Task: estimate the DD-PBE0 on HSE06 geometries result for La on Hf's site next to interstitial Cu in monoclinic HfO2 (P21/c) (charge -1, spin 1/2, about C1 symmetry, nucleus: O with 4 Hf at 2.10 to 2.26 Å, 2.88 Å from the atom with the most spin) (remark: this charge is never the stable one).
Answer: isotropic ¹⁷O hyperfine coupling a -15.5 MHz, axial ¹⁷O hyperfine coupling b (A∥ = a + 2b) -7.61 MHz, quadrupole coupling eQVzz/h of ¹⁷O -0.65 MHz and net spin on the atom (in its Voronoi cell) 0.068 electrons